Computed values

Formula	System	Method	Remark	Result
an O vacancy in a stack of amorphous HfO2 between Ti3AlC(001) electrodes	1.8 Å from the electrode's outer plane at interface 1, at a site bonded to 1 Al + 2 Hf, 7.2×10¹³ per cm²	DFT (r2SCAN)	one site in one model; not checked against measurements	formation energy at the electrode's Fermi level (against O2 molecules) 5.65 eV; scavenging energy to move this site's O into the electrode (negative if favourable) (between the electrode's inner atoms) 1.28 eV; scavenging energy to move this site's O into the electrode (negative if favourable) (in a vacancy of C that the electrode already has) -0.21 eV; energy to move this site's O to the nearer interface (negative if favourable) 0.73 eV
AlH2Cp adsorbed on Al/Co-terminated CoAl(110)	-	rev-vdW-DF2	-	shortest bond from adsorbate Al to surface Co 2.41 Å; shortest bond from adsorbate Al to surface Al 2.57 Å; shortest bond from adsorbate C to surface Co 2.06 Å; shortest bond from adsorbate C to surface Al 2.25 Å; shortest bond from adsorbate H to surface Co 1.54 Å; longest C-C bond length within the adsorbate 1.52 Å